DFT results

Formula, Space group, Method, Magnetization M [Bohr magnetons per atom]
Zn2LiCsBr6, P1, r2SCAN+rVV10, 0.00
CuLi3S2, Ibam, r2SCAN+rVV10, 0.00
SnY3, Pm-3m, DFT-PBE, 0.00
TaLi5O5, I-4, r2SCANh, 0.00
TaMn2O3F3, P21, r2SCAN+U, 0.00
Zn4Na13As3, R3m, DFT-PBE, 0.00
Pd2Ca, P63/mmc, DFT-r2SCAN, 0.00
PbBrF (lead bromofluoride), P4/nmm, PBE0, 0.00
Tl11Cd2Cs5, Cm, r2SCAN+rVV10, 0.00
GaTaO4 (gallium tantalate), P-42c, r2SCAN+rVV10, 0.00
Y2NCl3, P21/m, DFT-HSE06, 0.00
Nb2FeSe4, Cm, DFT-r2SCAN, 0.10
TaBaSe3, P63/mmc, r2SCAN+rVV10, 0.00
Be4Ir4Os2Si5, Fmmm, DFT-r2SCAN, 0.00
KBeP, P-6m2, DFT-r2SCAN, 0.00
BaGe2S5, Cm, r2SCAN+rVV10, 0.00
Rh3TeBr7, P3m1, r2SCAN+rVV10, 0.00
La4SbTe7, P-4m2, DFT-r2SCAN, 0.00
EuLu3Al4, I4/mmm, DFT-r2SCAN, 0.00
Lu2GeO5, C2/c, DFT-HSE06, 0.00
SrAgF4, I4/mcm, DFT-r2SCAN, 0.00
HfO2 (hafnia), P-3m1, r2SCAN+rVV10, 0.00
SnTiSc, P63/mmc, DFT-PBE, 0.00
CuPt-ordered Ga0.5Al0.5As, R3m, r2SCANh, 0.00
ZrNi2P2, I4/mmm, DFT-r2SCAN, 0.00
AgBa2Sb, Fm-3m, HSEsol, 0.00
Fe2BiKO5, C2/c, r2SCAN+U, 0.00
MoIBr3, P21/m, r2SCAN+rVV10, 0.00
IrFeO4, P21/c, r2SCAN+U, 0.00
MgKP, P213, r2SCANh, 0.00
MnPdPt, P4/mmm, DFT-r2SCAN, 0.00
MnCuLiS2, P-4m2, DFT-PBE, 0.00